Calculated properties

Within r²SCAN with a full core hole, an O atom (of a hydroxyl; neighbours Ga at 1.87 Å (which has 5 O), In at 2.10 Å (6 O); H at 0.995 Å; 1.0 Å from the defect) at interstitial H (charge +1; as a hydroxyl; nearest metals Ga at 2.3 Å, In at 2.6 Å, Ga at 2.6 Å, Zn at 2.7 Å and Ga at 2.9 Å) in InGaZnO$_{4}$ in the amorphous state (broadened by 1 eV, energy scale aligned to the experimental peak of ZnO) (remark: not checked against measurements; a learned potential made the glass) is found to have an oxygen K-shell absorption cross-section σ at the spectrum's only peak of 1.53 Mb.